Calculated properties

crystal, functional, remark, result, experimental value
rhombohedral CuInO2 (01-12) with a cubic ScPt (110) overlayer, r²SCAN+rVV10 with HSE06 band edges, this method failed a lab check: a barrier's change between two metals on one substrate, Schottky barrier Φ_n 0.04 eV; Schottky barrier Φ_p 1.64 eV, -
wurtz-stannite Cu2HgSiSe4 (110) grown on triclinic HfZrO4 (101) [baddeleyite (-101)], r²SCAN+rVV10 with HSE06 band edges, -, valence band lineup (Cu2HgSiSe4 measured from HfZrO4) 2.17 eV; conduction band lineup (Cu2HgSiSe4 measured from HfZrO4) -2.16 eV, -
Pu2C3-type Y2C3 (110) on top of anti-bixbyite Mg3P2 (110), r²SCAN+rVV10, -, minimum interfacial distance 2.23 angstrom; dipole-induced potential shift at the interface -0.38 eV, -
trigonal Ag2F (10-10) on top of rock-salt NdN (100), r²SCAN+rVV10, -, minimum interfacial distance 2.15 angstrom; dipole-induced potential shift at the interface 1.65 eV, -
tetragonal HfH2 (101) on top of orthorhombic ZrPtGe (100), r²SCAN+rVV10, -, work per unit area to separate the interface into two free surfaces 2.52 J m-2; minimum interfacial distance 2.03 angstrom; work function of HfH2 minus that of ZrPtGe 0.18 eV, -
"Al2O3–largely disordered Y3Zn interface, with 2 interfacial O atoms per nm²", r2SCAN, a learned potential made the glass; this method failed its lab check, "Φ_m,eff 3.358 eV", -
Pnnm Zr2Se(100) on Fd-3m La2Hf2O7(110), r²SCAN+rVV10, this method failed a lab check: work of separation, work per unit area to separate the interface into two free surfaces 0.74 J m-2, -
monoclinic B4C (010) with a tetragonal WSi2 (101) overlayer, r²SCAN+rVV10 with HSE06 band edges, this method failed a lab check: a barrier's change between two metals on one substrate, Schottky barrier Φ_n 2.15 eV; Schottky barrier Φ_p 1.64 eV, -
GaP (110) contacted by ErAs, r²SCAN with HSE06 band edges, this method failed a lab check: a barrier's change between two contacts on one III–V crystal; this method failed a lab check: a barrier's change between two nitrides or other such compounds on Si or Ge; 4f levels left out, Schottky barrier Φ_n 1.33 eV; Schottky barrier Φ_p 0.91 eV, -
Cd (0001) bonded to AlF3 (10−10), r²SCAN+rVV10, -, vertical distance across the interface 2.70 angstrom, -
tetragonal Mo2B (101) on top of tetragonal Ba4As2O (110), r²SCAN+rVV10, -, minimum interfacial distance 2.03 angstrom; dipole-induced potential shift at the interface 2.72 eV, -
"tetragonal ZnSiAs2 (110) grown on tetragonal AgAlS2 (110), lattice match 2", r²SCAN+rVV10 with HSE06 band edges, this method missed its lab check, valence band lineup (ZnSiAs2 measured from AgAlS2) 1.21 eV; conduction band lineup (ZnSiAs2 measured from AgAlS2) -0.29 eV, -
YOI/PbBi2Te4 heterobilayer, r²SCAN+rVV10 with HSE06 band edges, this method failed a lab check: barrier for holes, valence band lineup (PbBi2Te4 measured from YOI) 1.321 eV, -
Ru on Ge(111), r²SCAN with HSE06 band edges, -, Schottky barrier Φ_n 0.47 eV; Schottky barrier Φ_p 0.18 eV, "Ru on Ge: Schottky barrier for electrons 0.38 eV (300 K, n-type; average where reported values spread)"
"In0.125Ga0.875N/Al0.375Ga0.625N heterojunction, strained to GaN (0001)", HSE06 + SOC, -, conduction band lineup (Al0.375Ga0.625N measured from In0.125Ga0.875N) 0.761 eV; calculated band gap of In0.125Ga0.875N 2.746 eV; calculated band gap of Al0.375Ga0.625N 3.881 eV, -
1L-phosphorene on a Ti (10-10) electrode, r²SCAN+rVV10, the sheet didn't stay whole, unrelaxed work of separation W_sep 6.741 J m-2; out-of-plane spacing between the 2D layer and the electrode 1.442 angstrom; work function Φ of the contact 3.858 eV; E_vac(with sheet) − E_vac(without sheet) 0.946 eV, -